DFT results

[DFT (PBEsol)] α-quartz SiO2(10-10) with 7.6 vicinal silanols per nm², band of the rock of CH3 bonded to Si (mixed with the antisymmetric Si-C stretch of CH3 bonded to Si; motion of the slab's own bonds; the 3rd highest in wavenumber of 3 such; 2 modes per cell) at the reacting site after the step O-H* + SiMe3(NMe2) → O-SiMe3* + HNMe2, 1.3 nm² cell (remark: not checked against measurements; the product may have lower forms; less sure, as it couples to atoms that were held): infrared intensity per cell for polarization perpendicular to the surface = 0.1 km/mol